Simulation summary

| crystal | space group | system | method | remark | result |
|---|---|---|---|---|---|
| hexagonal Mn3Ga | - | (0001) face | r2SCAN | - | surface energy 1.39 J/m² |
| Sb2TeS2 | R3m | (0001) face | r2SCAN+rVV10 | - | surface energy 0.20 J/m² |
| Ti3ReRh2 | P4/mmm | - | RPBE | −1.04 eV on another face | adsorption energy of H by RPBE -0.494 eV |
| CaPdAs | Pnma | - | r2SCAN | - | density 6.22 g/cm³; energy above competing phases 13 meV/atom; cohesive energy 4.06 eV/atom; states at Fermi level 0.47 per eV per atom |